First-principles data

When Ir(cyclo[CH2CHCHCHCHCH])(MeCp) adsorbed on Ir(111) is calculated with rev-vdW-DF2, the shortest bond from adsorbate Ir to surface Ir is 2.37 Å, the shortest bond from adsorbate C to surface Ir is 2.12 Å, the longest C-C bond length within the adsorbate is 1.53 Å and the longest Ir-C bond length within the adsorbate is 2.17 Å.